Computed values

gaseous InMe(SH), name: methyl(sulfanyl)indium by binary-encounter-Bethe (BEB) theory on Hartree-Fock orbitals with an ωB97M-V threshold (remark: not checked against measurements) → total electron ionization (EI) cross-section maximum 11.5 Å², position of the maximum in the electron ionisation cross-section 66 eV
a-InGaZnO4 (cooling rate 270 K/ps), In atom (bonded to 6 O at 2.10 to 2.57 Å), pristine, quenched model 6 by r2SCAN meta-GGA (remark: such values missed their lab check, which had only other elements; a learned potential made the glass) → ¹¹⁵In C_Q 154 MHz, quadrupolar asymmetry parameter ηQ 0.86
non-crystalline SiO2 with 4.1 surface OH groups per square nanometer, reaction O-H* + HfCp(NMe2)3 → O-Hf(C5H5)(NMe2)2* + HNMe2 (HfCp(NMe2)3 = (cyclopentadienyl)tris(dimethylamido)hafnium) at a full inhibitor layer of bis(dimethylamino)dimethylsilane (bound by SiMe2(NMe2)2 + H* → SiC4H12N* + C2H7N; 2.1 per nm²), 1.45 nm² periodic slab, gas held at 10 Pa by transition-state theory on optB88-vdW//r2SCAN+rVV10 (remark: not checked against measurements; an unconfirmed saddle; includes a rearrangement of the surface; one patch of a glass that a learned potential made; the slab has a lower form; with estimated vibrations) → log10 of the site-normalized net reaction rate in s⁻¹ at 150 °C, with competing channels neglected -2.3, log10 of the site-normalized net reaction rate in s⁻¹ at 250 °C, with competing channels neglected -3.0, log10 of the site-normalized net reaction rate in s⁻¹ at 350 °C, with competing channels neglected -3.3
IrAl(110) slab with one O atom substituted at the Al site 4.4 Å below its Al/Ir-terminated surface, O moves off-site on relaxation by BEEF-vdW on rescaled rev-vdW-DF2 geometries (remark: the same calculation in rev-vdW-DF2 missed its lab check on pure metals; a whole plane shifted sideways, so it may depend on the slab's size) → O-for-Al substitutional energy with μ(O) = E(H2O, gas) − E(H2, gas) and μ(Al) = E(solid Al) per atom 5.74 eV
chlorine transfer from SiCl3* to the Sc/Si-terminated ScSi(010) surface (c < a < b axis convention) to give SiCl2* and Cl* by optB88-vdW//rev-vdW-DF2 (remark: the same calculation in rev-vdW-DF2 missed its lab check; the program warned about an electronic state; the saddle has no imaginary mode on a rigid slab; the barrier may be too low, as DFT didn't follow the whole path) → reaction barrier measured from the adsorbed reactant 0.00 eV
amorphous InZnO_x (In/Zn = 1/2), O atom (bonded to 1 In and 3 Zn at 1.95 to 2.13 Å), pristine, quenched model 1 by LAK on r2SCAN geometries (remark: such values missed their lab check; a learned potential made the glass) → ¹⁷O quadrupolar coupling constant C_Q 1.95 MHz
gaseous Co(O)H, name: hydridooxocobalt by PBE0-D3(BJ)//ωB97X-D3(BJ) (remark: not checked against measurements) → vertical ionization potential 10.75 eV, adiabatic ionization energy (rearranged cation) 6.54 eV, E(neutral) − E(anion) with both at the neutral equilibrium geometry 2.17 eV, adiabatic electron affinity 2.18 eV, anion VDE 2.24 eV
polar Pca2₁ phase of Hf0.5Zr0.5O2 with 3.12 cat.% Ca and compensating vacancies on 1.56% of O sites, (001) film, 0% biaxial strain, Zr16Hf15CaO63 SQS cell, homogeneous polarization switching via Pbcm with O crossing the cation planes by DFT (PBEsol) (remark: not checked against measurements) → ferroelectric switching barrier 154.6 meV per formula unit, energy of the polarization-reversed state with respect to the starting state, for a fixed dopant arrangement 0.7 meV per formula unit, Ps = ΔP/2 along the c axis 65.7 μC/cm²
Sc-site Cu at the commensurate Al3Sc(111)/TiN(111) heterointerface, Ti-terminated on the TiN side, most stable site, solute coverage 1 atom per 0.87 nm², 1:4 coincidence cell, 0° rotation, TiN strained -3.4% and -3.4% by r2SCAN meta-GGA (remark: an idealized interface, with no sites tried inside the TiN) → minimum Cu-Al distance from the solute 2.78 Å, minimum Cu-Ti distance from the solute 2.87 Å, Hirshfeld magnetic moment of the Cu solute 0.00 μ_B, Voronoi cell volume of the Cu solute 16.0 Å^3
a-InGaZnO (In:Ga:Zn = 1:3:2), O atom (bonded to 2 Ga and 1 Zn at 1.83 to 1.93 Å), pristine, quenched model 2 by r2SCAN meta-GGA (remark: such values missed their lab check; a learned potential made the glass) → ¹⁷O quadrupolar coupling constant C_Q 5.12 MHz, quadrupolar asymmetry parameter ηQ 0.42
amorphous InGaO_x (In/Ga = 1/1), In atom (bonded to 6 O at 2.06 to 2.39 Å), pristine, quenched model 2 by r2SCAN with semicore states (remark: such values missed their lab check, which had only other elements; a learned potential made the glass) → ¹¹⁵In C_Q -237 MHz
elementary step cyclo[CCHCHCHCH]* → cyclo[CCCHCHCH]* + H* on the Ni/Si-terminated NiSi(111) surface by r2SCAN+rVV10//rev-vdW-DF2 (remark: not checked against measurements) → ΔEr (each adsorbed species calculated separately) -0.60 eV
a single Pd adatom on two layers of pseudomorphic Pd on Ru(0001) by r2SCAN+rVV10 (remark: the added element's arrangement is assumed) → nearest Pd neighbor distance at the minimum-energy binding site 2.58 Å, perpendicular height over the clean surface's highest atom, in the most favorable site 2.00 Å, Bader charge at the lowest-energy site 0.06 e, unsigned Hirshfeld spin moment of the adatom in its ground-state adsorption site 0.21 μ_B, energy of the hcp hollow relative to the fcc hollow 0.036 eV
CH adsorbed on silicon-terminated CoSi2(111) after deposition of 13.5 at./nm² of silicon, lateral cell area: 1.12 nm² by r2SCAN+rVV10//rev-vdW-DF2 (remark: the same calculation in rev-vdW-DF2 missed its lab check on clean surfaces) → formation energy w.r.t. CH4(g) + H2(g) 0.79 eV, E_ads − E_ads(clean surface), positive if weaker -1.11 eV
C at the Σ5 (210)[001] symmetric tilt grain boundary in fcc Rh, one solute atom per 0.81 nm² by DFT (PBEsol) (remark: only its sign in r2SCAN was checked against measurements) → Rice-Wang change in work of separation per solute atom, solute at its most stable site on either fracture surface (negative if embrittling) -0.22 eV
A-lanthanum sesquioxide, lanthanum vacancy, total magnetic moment 1 μB for q = 0 and 0 μB for q = -1, metastable configuration at q = -1 by HSE06 hybrid DFT (remark: the same atoms are lower as another defect) → transition level ε(0/-) measured from the VBM 1.14 eV, transition level ε(0/-) measured down from the CBM 4.10 eV